DFT results

| Compound | Symmetry | Case | Theory | Direction-averaged surface stress (tensile positive) [N/m] |
|---|---|---|---|---|
| (11-20) La3HfBi5 surface | P6_3/mcm | La termination above Bi, 2 La, 2 Bi and Hf2Bi4 | r2SCAN+rVV10 | 0.7 |